| formula | space group | system | theory | remark | result |
|---|---|---|---|---|---|
| MnAu | #221 | - | hybrid DFT (HSE06) | - | magnetic moment 0.00 μ_B/atom |
| K$_2$VCl$_3$F | #71 | ferromagnetic (110) planes stacked antiferromagnetically | HSE12s | - | magnetic moment 0.00 μ_B/atom |
| Ba$_2$CoF$_6$ | #139 | - | DFT (r2SCAN) | - | atomic volume 14.9 A^3/atom |
| ScZr$_5$Co$_6$ | #71 | ferromagnetic configuration | DFT (PBEsol) | - | formation energy -0.32 eV per atom |
| LaAuGa$_2$Al$_4$ | #123 | - | MACE-MPA-0 (machine-learned potential) | - | lowest zone-centre optic mode frequency (negative when imaginary) 63.96 cm^-1 |
| NiRu6Al | P4/mmm | - | mBEEF | - | density of states N(E) averaged over approximately E$_F$ ± 0.2 eV 1.195 states/eV per atom |
| Cd$_3$SbCl$_3$ | #6 | - | DFT (r2SCAN) | - | ρ$_{calc}$ 4.022 g/cm³; avg. NN distance r$_{NN}$ 2.588 Å; cell length a 7.048 Å; unit-cell parameter b 4.712 Å; unit-cell parameter c 7.184 Å; lattice parameter β (conventional cell) 101.9 degrees |
| Ga5Al3Se7S | P3m1 | - | rev-vdW-DF2 | - | formation energy -0.65 eV per atom |
| Nb3GaN | Cmcm | - | hybrid DFT (HSE06) | - | K$_0$ 227 GPa |
| LiNa$_2$AgO$_2$ | #139 | - | DFT (PBEsol) | without LO-TO splitting | top zone-centre optical mode 768 cm^-1 |
| CuS$_2$C$_2$O$_6$F$_6$ | #2 | uniaxial [010] strain of -1.5%, laterally clamped | LDA+U | - | largest on-site spin moment 0.713 Bohr magnetons |
| SrIr$_3$Al$_2$ | #191 | keeping the SrIr$_3$Ga$_2$ lattice | DFT (r2SCAN) | doubtful | density of states N(E) averaged over approximately E$_F$ ± 0.2 eV 0.444 states/eV per atom |
| BaSr3Zr4O12 | P-42m | - | DFT (r2SCAN) | - | cell length a 5.819 Å; unit-cell parameter c 8.387 Å; ρ$_{calc}$ 5.596 g/cm³; avg. NN distance r$_{NN}$ 2.208 Å; min. Zr–1NN distance 2.081 Å; longest Zr bond length in the first coordination shell 2.113 Å |
| Cu2SiS4 | I-42m | - | DFT (r2SCAN) | - | formation energy -0.44 eV per atom |
| ZnMoCl$_6$ | #148 | - | N12 | - | magnetic moment 0.25 μ_B/atom |
| C$_{14}$H$_8$Te$_2$ | #14 | - | HSE06+D3(BJ) | - | electron band mass 1.63 m0 |
| CuZnAs | P63mc | -1.5% biaxial strain in the (11-20) plane | DFT (LDA) | - | density of states N(E) averaged over approximately E$_F$ ± 0.2 eV 0.061 states/eV per atom |
| C$_{10}$H$_{14}$N$_4$O$_3$ | #2 | at a pressure of 2 GPa | PBEsol+D3(BJ) | doubtful | hole effective mass m$_h$* harmonically averaged over directions 6.644 m0 |
| MgHg$_2$Zn$_2$Se$_5$ | #119 | - | DFT (PBEsol) | - | formation energy -0.56 eV per atom |
| Zr$_2$FeIr | #123 | uud state | SCAN+rVV10 | - | calculated band gap E$_g$ 0.00 eV |
| In$_5$GaP$_3$Sb$_3$ | #156 | - | SCAN+rVV10 | - | atomic volume 28.8 A^3/atom |
| Ti$_2$FePdSb$_2$ | #122 | at a pressure of 2.5 GPa | hybrid DFT (HSE06) | - | calculated band gap E$_g$ 1.16 eV |
| PbAg$_2$SnS$_4$ | #23 | starting from the I222 structure, form 1 | M05-2X | - | calculated smallest valence-to-conduction band gap at the same k-point 4.016 eV |
| TiAlO3 | R-3 | biaxially strained by +1.5% in the (0001) plane, cell otherwise fixed | mBEEF | - | magnetic moment 0.20 μ_B/atom |